Calculations on V4ZnC2As (space group P-6m2) with r2SCAN meta-GGA yield an ε2^inter(0.5 eV) of 76, an ε2^inter(0.75 eV) of 51, an ε2^inter(1 eV) of 35, an ε2^inter(1.25 eV) of 33, an ε2^inter(1.5 eV) of 35 and an ε2^inter(2 eV) of 20. Calculations on tetragonal intermetallic Sc4MgIn5 (space group P4/mmm) with r2SCAN meta-GGA yield an ε2^inter(3 eV) of 16 and an ε2^inter(5 eV) of 9.2. Calculations on orthorhombic intermetallic Nb2Ni3Zn (space group Fmmm) with r2SCAN meta-GGA yield an ε2^inter(0.5 eV) of 75, an ε2^inter(0.75 eV) of 41, an ε2^inter(1 eV) of 30, an ε2^inter(1.25 eV) of 29, an ε2^inter(1.5 eV) of 32 and an ε2^inter(2 eV) of 27. Calculations on rhombohedral lanthanum cobalt silicide La2Co3Si (space group R-3m) with r2SCAN meta-GGA yield an ε2^inter(3 eV) of 17 and an ε2^inter(5 eV) of 9.9. Calculations on triclinic AuAsSe (space group P1) with r2SCAN meta-GGA yield an ε2^inter(3 eV) of 11 and an ε2^inter(5 eV) of 9.9. Calculations on LaAuAl4 (space group Cmcm) with r2SCAN meta-GGA yield an ε2^inter(3 eV) of 16 and an ε2^inter(5 eV) of 7.0. With r2SCAN meta-GGA, we obtain for LaMgFeAl2 (space group P4/mmm) an ε2^inter(3 eV) of 15 and an ε2^inter(5 eV) of 9.2. Calculations on MgAu2 (space group Cmcm) with r2SCAN meta-GGA yield an ε2^inter(3 eV) of 6.6 and an ε2^inter(5 eV) of 4.3. With r2SCAN meta-GGA, we obtain for orthorhombic intermetallic AgAu5Al2 (space group Immm) an ε2^inter(3 eV) of 7.6 and an ε2^inter(5 eV) of 4.8. With r2SCAN meta-GGA, we obtain for orthorhombic intermetallic BaCa10Mg2 (space group Fmmm) an ε2^inter(3 eV) of 1.8 and an ε2^inter(5 eV) of 3.1. Calculations on tetragonal intermetallic Zr2CuAl8 (space group P4/mmm) with r2SCAN meta-GGA yield an ε2^inter(0.5 eV) of 108, an ε2^inter(0.75 eV) of 57, an ε2^inter(1 eV) of 45, an ε2^inter(1.25 eV) of 26, an ε2^inter(1.5 eV) of 23 and an ε2^inter(2 eV) of 18. With r2SCAN meta-GGA, we obtain for CaLa2YCo (space group P4/mmm) an ε2^inter(3 eV) of 10 and an ε2^inter(5 eV) of 3.4.